Simulation summary

At the HSE06 band edges on the r2SCAN+rVV10 line-up level, a short-circuited metal/insulator/metal stack of monoclinic P21/c Hf0.5Zr0.5O2(001) with O-terminated RuO2(100) contacts on both sides (8 cation planes thick, ordered alloy, clamped to the polar phase's lattice, twofold axis a along the polar phase's long axis, rutile RuO2 strained to fit the film, abrupt single-domain model) (remark: this method missed its lab check) shows a two-interface average electron barrier Φ_e of 3.19 eV and a hole Schottky barrier φ_p (top and bottom interface average) of 2.27 eV.

At the r2SCAN+rVV10 level, a shorted capacitor of monoclinic (P21/c) ZrO2 (001) between Pt(110) electrodes (8 cation planes thick, clamped to the polar phase's lattice, twofold axis a along the polar phase's long axis, fcc Pt strained to fit the film, abrupt single-domain model) (remark: the same calculation in HSE06 missed its lab check; the electrode is strained by up to 5.3%; an electrode reconstructed) shows a two-interface average electron barrier Φ_e of 1.73 eV and a hole Schottky barrier φ_p (top and bottom interface average) of 2.47 eV.